First-principles data

[PBEsol] Pt3Cd (111) (Pm-3m), slab thickness = 4.6 Å: surface energy = 1.54 J/m²
[PBE0@PBE] LaLuO3 (lanthanum lutetium oxide) (P21/m), (100) surface plane, slab thickness = 11.9 Å: calculated band gap = 5.65 eV [measured: bulk LaLuO3 (perovskite, Pnma): optical gap = 5.6 eV]
[r²SCAN+D4] wurtzite magnesium telluride (11-20), slab thickness = 13.8 Å (remark: doubtful: it includes the strain energy of another functional's geometry): surface energy = 0.42 J/m²
[PBE] Ge2STe (010) (Cm), slab thickness = 6.0 Å: electron affinity = 4.20 eV
[PET-MAD-S 1.6 (machine-learned potential)] Cd2SSe (R-3m), neutral H interstitial, 28-atom cell, chemical potentials of the pure elements: defect formation energy = 0.68 eV
[LDA] Ni2In3, (0001) film, about 10 Å thick, with Al for the outermost In: density of states within about 0.2 eV of the Fermi level = 0.357 states/eV per atom
[PBEsol+SOC] Re2C (10-10) (P63/mmc), slab thickness = 9.9 Å: work function = 5.14 eV
[SCAN] MoSSe (Imm2): hole mass (harmonic mean over directions) = 0.789 m_e
[r²SCAN+D3(BJ)-ATM] YSc2N3 (001) (Cmcm), slab thickness = 11.7 Å: electron affinity = 2.88 eV
[PBEsol] rock-salt BaS (Fm-3m), (110) surface, 15.7 Å film: calculated smallest direct gap = 1.618 eV [measured: bulk BaS (NaCl type, Fm-3m): smallest direct gap = 3.94 eV (single crystal, 2 K, direct gap at X point)]
[PBEsol] pyrite-type HAlO2 (001), slab thickness = 7.1 Å: surface energy = 1.00 J/m² [measured: HAlO2 (boehmite, Cmcm): mean surface energy = 0.5 J/m² (surface enthalpy)]
[PET-OMAD-S (machine-learned potential)] chalcopyrite CuGaSe2 (I-42d), (110) surface, 7.9 Å film: surface energy = 0.39 J/m²
[PBE+rVV10L] β-MoB2 (R-3m), (11-20) surface, 9.1 Å film: work function = 4.94 eV
[PBE0@PBE] Mo2Se3Te, atomically thin sheet (remark: doubtful): ionization potential = 5.46 eV
[PBEsol] spinel Y2MgS4: shear modulus (Hill average) = 23.33 GPa, Young's modulus (Hill average) = 62.66 GPa, elastic constant C11 = 88.02 GPa, elastic constant C12 = 55.61 GPa, elastic constant C44 = 29.79 GPa, Poisson's ratio (Hill average) = 0.343
[LDA] KNaTaNbO6 (Pmmm) (remark: doubtful: the cell and its end members may not have kept one structure): energy of mixing from Na2TaNbO6 and K2TaNbO6 in the P4/m structure = 12.68 meV/atom
[PBEsol] Ba2SbVO6 (Pm): lattice constant a = 3.992 Å, lattice constant b = 6.310 Å, lattice constant c = 7.203 Å, density = 5.168 g/cm³, mean distance to the nearest neighbour = 1.999 Å, β of the conventional cell = 105.8 °
[AM05] In3GaAl2N6 (P1), P substituting for N (site 2 of 6), 1 in 12 (remark: doubtful: it includes the strain energy of another functional's geometry): substitution energy = 2.53 eV
[HSE06@PBE] Cs2HfCl6 (Fm-3m), (111) surface, 17.9 Å film: ionization potential = 7.79 eV
[PBEsol] CoCuAl2 (P4/mmm), (110) surface, 4.0 Å film: density of states within about 0.2 eV of the Fermi level = 0.703 states/eV per atom, largest spin moment on one atom = 0.655 μB
[LDA] TiTaSi4 (Pmma): lattice constant a = 3.551 Å, lattice constant b = 3.498 Å, lattice constant c = 13.62 Å, density = 6.698 g/cm³, mean distance to the nearest neighbour = 2.486 Å, shortest distance between two atoms = 2.381 Å
[PBE+D3(BJ)] Sb2Se3 (Pnma), sheet, 2 layers: cleavage energy = 0.56 J/m²
[LDA] AlGa2As3 (11-20) (P3m1), slab thickness = 4.0 Å: electron affinity = 3.74 eV
[LDA] HfSn3O8 (P2/m), Bi substituting for Sn (site 2 of 2), 1 in 6 (remark: doubtful: it includes the strain energy of another functional's geometry): substitution energy = 2.76 eV